Calculations on monolayer Ga2S2Se in the α-In2Se3 structure with atomic sequence S–Ga–S–Ga–Se from bottom to top (the polar form is the one with its fourfold metal below, uniform polarization reversal at fixed lattice, at the transition state) with r2SCAN+rVV10 (remark: not checked against measurements) yield a shortest Ga-S bond distance (Ga coordination number 6) of 2.25 angstrom, a d_max(Ga–S) for 6-coordinated Ga of 3.20 angstrom, a Ga–S separation, Ga with coordination 4 of 2.19 angstrom, a shortest Ga-Se bond distance (Ga coordination number 4) of 2.41 angstrom and a d_max(Ga–Se) for 4-coordinated Ga of 2.44 angstrom.